DFT results

lithium beryllium silicate (space group P21/c)
functional: r2SCAN meta-GGA
ρ: 2.68 g/cm^3
formation energy with respect to competing phases: 18 meV per atom
cohesive energy per atom: 5.69 eV atom⁻¹
experimental value: Li2BeSiO4 (liberite, Pc): density = 2.688 g/cm³

silver(III) oxide (space group Fdd2)
functional: r²SCAN+rVV10
ρ: 7.16 g/cm^3
formation energy with respect to competing phases: 76 meV per atom
cohesive energy per atom: 3.07 eV atom⁻¹
experimental value: density = 7.084 g/cm³